First-principles data

- wurtzite Si0.5Ge0.5 (P63mc), (0001) in-plane biaxial strain of +3.6%, no out-of-plane cell relaxation: PBEsol strain energy E_s 32.49 meV per atom, average in-plane normal stress (+ tensile, − compressive) 6.401 GPa